CaB₃C₃ [P6̄2m, hexagonal], wavelength: 532, thickness: 10 by PBEsol -> smallest eigenvalue of the plasma frequency tensor 0.55 eV, transparency bandwidth above the lowest plasmon energy 0.20 eV, R(532 nm) 32 %, plasmonic figure of merit −ε′/ε″ at 532 nm 0.00, CIE 1976 lightness (L*) 59, CIELAB red–green component -15
Y₂MgSn [Fm3̄m, cubic], wavelength: 633, thickness: 10 by PBEsol -> smallest eigenvalue of the plasma frequency tensor 3.67 eV, R(633 nm) 51 %, plasmonic figure of merit −ε′/ε″ at 633 nm 0.00, CIE 1976 lightness (L*) 78, CIELAB red–green component 0.00, color coordinate b* -2